{"formula": "NaV5Se8", "sg": "Cm, no. 8", "xc": "HSE", "calculated least direct gap [eV]": 0.95}
{"formula": "K3Cd2ZnF9", "sg": "P-3m1, no. 164", "xc": "r²SCAN", "electron density of states mass [m_e]": 0.47, "effective density of conduction states at 300 K [per cm³]": 8.2e+18, "distance to the next conduction band [eV]": 2.82, "hole mass [m_e]": 1.2, "hole density of states mass [m_e]": 7.6, "effective density of valence states at 300 K [per cm³]": 5.2e+20}
{"formula": "SrAgVO4", "sg": "P2_1/m, no. 11", "xc": "r²SCAN", "electron mass (along b) [m_e]": 1.2, "electron mass (at 4° from the normal to the bc plane) [m_e]": 1.5, "electron mass (at 4° from c) [m_e]": 2.2}
{"formula": "ScIn3S6", "sg": "P21/m", "xc": "r²SCAN", "field gradient Vzz (Sc) [×10²¹ V/m²]": 1.04, "field gradient's asymmetry (Sc)": 0.38, "quadrupole coupling size (Sc) [MHz]": 5.52, "highest NQR line (Sc) [MHz]": 1.17}
{"formula": "Sc4AsTeSe2", "sg": "P2/m, no. 10", "xc": "r²SCAN", "elastic constant (C46) [GPa]": 20.7}
{"formula": "Sc2Hf4C3S3", "sg": "C2/c, no. 15", "xc": "r²SCAN", "band centre from the Fermi level (filled shells, S 3p) [eV]": -5.00}
{"formula": "CuAuS4", "sg": "P21/m", "xc": "r²SCAN", "calculated least direct gap [eV]": 1.07, "calculated band gap with spin-orbit coupling [eV]": 0.63}
{"formula": "LiNpSn2Br8", "sg": "P2/m, no. 10", "xc": "r²SCAN+rVV10", "site moments (Np) [μB]": 3.76}
{"formula": "Ca2CdBiSb", "sg": "Cmc2_1, no. 36", "xc": "r²SCAN+rVV10", "mean electron effective mass [m_e]": 0.32}
{"formula": "TiTaMoGa", "sg": "P4mm, no. 99", "xc": "r²SCAN", "permittivity at 633 nm (ε1)": 11, "permittivity at 633 nm (ε2)": 30}
{"formula": "Mn2Nb3VO12", "sg": "Pc", "xc": "r²SCAN+U", "electron density of states mass [m_e]": 7.7, "effective density of conduction states at 300 K [per cm³]": 5.3e+20, "distance to the next conduction band of its spin [eV]": 0.00, "distance to the conduction bottom of the other spin [eV]": 0.26, "hole mass [m_e]": 10, "hole density of states mass [m_e]": 8.1}
{"formula": "tetragonal perovskite SrRuO3", "sg": "I4/mcm, no. 140", "xc": "HSE", "calculated gap of one spin [eV]": 1.41}